Computed values

lanthanum silver telluride (LaAg8Te6) in R-3
functional: r2SCAN meta-GGA
bulk modulus K: 25 GPa

ScAgSnS4 in Imma
functional: MACE-MPA-0+D3(BJ) (machine-learned potential)
bulk modulus K: 76 GPa

intermetallic Zr3TiNi8 in Immm
functional: PET-OMat-S (machine-learned potential)
bulk modulus K: 149 GPa

intermetallic Ti3Ir2Pt in P4/mmm
functional: SevenNet-l3i5 (machine-learned potential)
bulk modulus K: 220 GPa

intermetallic TiNb2Ga2 in P4/mbm
functional: MACE-MPA-0 (machine-learned potential)
bulk modulus K: 161 GPa

intermetallic VWIrRh5 in Amm2
functional: PET-OMAD-S (machine-learned potential)
bulk modulus K: 291 GPa

Mn5Fe3Co4Sn2Si2 in I-42m
functional: PET-OMat-S (machine-learned potential)
bulk modulus K: 137 GPa

Ca2Pt2SiGe5 in Amm2
functional: MACE-MPA-0 (machine-learned potential)
bulk modulus K: 78 GPa

barium scandium copper telluride (BaScCuTe3) in P21/m
functional: SevenNet-l3i5+D3(BJ) (machine-learned potential)
bulk modulus K: 33 GPa

Ba2SO in P-4m2
functional: DFT (PBEsol)
bulk modulus K: 37 GPa

zirconium cobalt silicide (ZrCoSi3) in Cmmm
functional: DFT (PBEsol)
bulk modulus K: 164 GPa

copper mercury cobalt sulfide (CuHg3Co4S8) in R-3m
functional: PET-OMat-S (machine-learned potential)
bulk modulus K: 75 GPa